Task: estimate the r2SCAN on r2SCAN+rVV10 geometries result for intact adsorbed aniline on bare h-La₂O₃(0001) (θ = 0.83 nm⁻²).
Answer: E_vac(with adsorbate) − E_vac(without adsorbate) -0.11 eV

Q: What does r2SCAN+rVV10 give for the band of the bend of OH bonded to Si (the lower in wavenumber of 2 such; 3 modes per cell) at the reacting site after the step In-O-H* + HfCl4 → In-O-HfCl3* + HCl (earlier: InMe3 binds at O-H and loses Me as CH4, then H2O replaces the grafted group's Me with OH, releasing CH4 (twice)) on (101) surface of α-cristobalite SiO₂ with 4.9 Q³ silanols/nm² (1.6 nm² surface cell) (remark: such values missed their lab check in r2SCAN+rVV10; the product may have lower forms)?
A: The harmonic freq. (intensity-weighted avg.) is 870 1/cm.